First-principles data

Within HSE06, a-Si$_{0.9}$Y$_{0.1}$O$_{x}$N$_{y}$ (N/(N+O) = 0.17) (remark: a learned potential made the glass) is found to have a calculated gap with tail states of 4.732 eV.
Within HSE06, a-Sr$_{0.52}$Si$_{0.36}$Y$_{0.12}$O$_{1.42}$ (remark: a learned potential made the glass) is found to have a calculated gap with tail states of 5.016 eV.